Calculated properties

With HSE06, we obtain for tetragonal MgNiO2 (I4/mmm) an atomic volume of 9.2 Å3/atom.
Calculations on monoclinic Cd5Zn(OH)S5Cl (Cm) with HSE06+D3 yield a ΔHf of -0.85 eV per atom.
With r2SCAN+rVV10, we obtain for orthorhombic LiRh4In5 (Cmmm) a ΔHf of -0.48 eV per atom.
Calculations on triclinic EuMg3(BF4)8 (P1) with HSE06 yield a computed minimum vertical gap between the valence and conduction bands of 4.54 eV.
Calculations on hexagonal InGa3Sb3As(21-30) (P6_3mc) with r2SCAN yield a surface energy of 0.43 J/m².
Calculations on monoclinic Na2HfO3 (C2/m) with r2SCAN+rVV10 yield an atomic volume of 12.1 Å3/atom.
Calculations on monoclinic Nb10O23 (C2/m) with r2SCAN yield an elastic shear modulus of 64 GPa and a Young modulus of 174 GPa.
With r2SCAN, we obtain for a neutral vacant N site (Va_N) in hexagonal FeV3N4 (P-6m2) (N-rich) a defect formation enthalpy ΔHf of 0.50 eV.
With PBEsol, we obtain for hexagonal TaMoC2 (P6_3/mmc) a D_calc of 11.90 g/cm^3, an E_hull (compound itself excluded from the hull) of 109 meV per atom and a density of states at the Fermi energy of 0.47 per eV per atom.
With r2SCAN, we obtain for MgCdZn2Te2Se2 (P21212) an atomic volume of 28.1 Å3/atom.
With r2SCAN, we obtain for NiIr2Sn6 (Immm) an incompressibility of 116 GPa.
Calculations on trigonal Sc4Co7Ge (P-3m1) with r2SCAN yield an elastic shear modulus of 23 GPa and a Young modulus of 66 GPa.